BaCr2O5 (space group Pmmn), +3% uniaxial strain along [001] by r²SCAN+rVV10 → energy relative to the unstrained cell 1.394 meV/atom, uniaxial stress, positive in tension 1.128 GPa
SeO2 (space group P42/mbc), -3.6% [100] uniaxial strain by PET-OMat-S+D3(BJ) (machine-learned potential) → energy relative to the unstrained cell 1.031 meV/atom, uniaxial stress, positive in tension -0.733 GPa
Ta3VC4 (space group Pm-3m), +0.8% uniaxial strain along [001] by PET-OMat-S (machine-learned potential) → energy relative to the unstrained cell 1.171 meV/atom, uniaxial stress, positive in tension 4.357 GPa
Tl5Br4I (space group C2/m), +1.5% biaxial strain in the (001) plane by DFT (PBEsol) → energy relative to the unstrained cell 1.144 meV/atom, mean in-plane stress, positive in tension 0.350 GPa
IrSi (space group P21/c), biaxially strained by +1.2% in the (001) plane by PET-OMat-S (machine-learned potential) → energy relative to the unstrained cell 3.911 meV/atom, mean in-plane stress, positive in tension 3.646 GPa
Sc5Pt4Sn (space group P4/mmm), +0.8% [100] uniaxial strain by r2SCAN meta-GGA (remark: doubtful: the k-mesh, or the interpolation on it, may be too coarse) → energy relative to the unstrained cell 0.299 meV/atom, uniaxial stress, positive in tension 0.351 GPa
Sc3Y2Ga2N7 (space group R3m), biaxially strained by +2.4% in the (0001) plane by SevenNet-l3i5 (machine-learned potential) → energy relative to the unstrained cell 15.61 meV/atom, mean in-plane stress, positive in tension 8.451 GPa
Co3Pt2Cu (space group C2/m), biaxially strained by -0.75% in the (001) plane by EAM (force field) → energy relative to the unstrained cell 0.784 meV/atom, mean in-plane stress, positive in tension -1.407 GPa
Ta2W3Mo2 (space group R-3m), biaxially strained by +2% in the (0001) plane by PET-MAD-S 1.6 (machine-learned potential) → energy relative to the unstrained cell 14.44 meV/atom, mean in-plane stress, positive in tension 6.982 GPa
Ni4AgPdSn8 (space group C2/m), -3% biaxial strain in the (001) plane by HISS (remark: doubtful) → energy relative to the unstrained cell 20.95 meV/atom
Mg2CdSn3O6 (space group Cm), +4.5% shear strain between [100] and [010] by r²SCAN+D3(BJ) → energy relative to the unstrained cell 0.864 meV/atom, shear stress 0.368 GPa
KBe2BO3F2 (space group R-3c), under +6.75% shear between [11-20] and [0001] by MACE-MPA-0 (machine-learned potential) → energy relative to the unstrained cell 2.928 meV/atom, shear stress 1.123 GPa